DD-r2SCAN gives the point defect Si(Hf) in zircon-type hafnium silicate (total spin moment of 2 μB in the +2 charge state and 1 μB in the +1 charge state) (remark: the same atoms are lower as another defect) a (+2/+1) CTL above the VBM of 1.16 eV and a (+2/+1) CTL below the CBM of 7.43 eV.
PBEsol on rescaled r2SCAN geometries gives P trapped at a vacancy of Ni in Ni2Al3 (space group P-3m1) (P next to 8 Al and 3 Ni, including the vacancy's formation, P taken from PH3 with release of H2, removed Ni referred to the pure element) (remark: not checked against measurements) a solution energy E_sol excluding zero-point energy of 1.81 eV and a solution energy with zero-point vibrational energy (ZPVE) evaluated at the r2SCAN level of 1.61 eV.